With r2SCAN, we obtain for Sc3Zr15In2 (Pm) a bulk modulus K of 88 GPa.
Calculations on Ba2Mg14Zn3 (R-3m) with r2SCAN yield a density of 2.92 g/cm3, an atomisation energy per atom of 1.81 eV/atom and a N(E_F) of 0.48 per eV per atom.
Calculations on Be3Sc2F12 (Pbcn) with PBE0 yield an average volume per atom of 15 Å^3/atom.
Calculations on chrysoberyl-type BeCr2O4 with r2SCAN+U yield a magnetic moment per atom of 0.0 μB per atom.
With PBE, we obtain for KScSe2 (R-3m) a density of 3.79 g/cm3 and an atomisation energy per atom of 4.18 eV/atom.
Calculations on ClF5 (Pnma) with r2SCAN yield an average volume per atom of 14 Å^3/atom.
Calculations on BaInO2F (P-6m2) with r2SCAN yield a formation energy of -2.4 eV/atom.
Calculations on PrIn4Te5 (R-3m) with r2SCAN yield a formation energy of -0.7 eV/atom.